* amorphous InGaZnO4, Ga atom (bonded to 5 O; 3.93 Å from the defect) at an O vacancy (charge 0; the missing O was bonded to 2 In and 1 Ga; nearest metals In at 1.4 Å, Ga at 1.7 Å, In at 2.2 Å, Ga at 3.7 Å and Ga at 3.7 Å): r2SCAN (remark: not checked against measurements; a learned potential made the glass; with the core hole its sign may differ) initial-state Ga 1s core-level binding energy shift relative to the Ga average in the defect-free film 0.14 eV, Ga 1s binding energy shift in the initial-state approximation, relative to the same atom without the defect 0.10 eV